DFT results

According to r²SCAN, 15R-ZnS has a lowest optical phonon at the zone centre (negative if imaginary) of 49.37 cm⁻¹, a mean electronic relative permittivity of 5.411, a long-wavelength refractive index (mean over directions) of 2.326 and a birefringence (extraordinary less ordinary index) of 0.010. In the lab, ZnS (phase not stated) shows an electronic permittivity of 5.13 (square of refractive index) and a refractive index of 2.36 (Ag-activated scintillator). In the lab, ZnS (wurtzite, P63mc) shows a size of the birefringence of 0.02.
At the GGA-PBE level, Mg2GeO4 (space group P-3m1) (-0.5% biaxial strain in the (0001) plane) shows a lowest optical phonon at the zone centre (negative if imaginary) of 120.2 cm⁻¹, a mean electronic relative permittivity of 3.150, a long-wavelength refractive index (mean over directions) of 1.775 and a birefringence (extraordinary less ordinary index) of 0.074. As measured, unstrained Mg2GeO4 (spinel, Fd-3m) has a refractive index of 1.768 (at 589 nm).
According to PET-OMat-S (machine-learned potential), a sheet of WMoS4 (+1% in-plane uniaxial strain perpendicular to the shortest lattice vector) has a lowest optical phonon at the zone centre (negative if imaginary) of 140.3 cm⁻¹.
According to PET-OMAD-S (machine-learned potential), Sc4InN5 (space group R-3m) has a lowest optical phonon at the zone centre (negative if imaginary) of 99.73 cm⁻¹.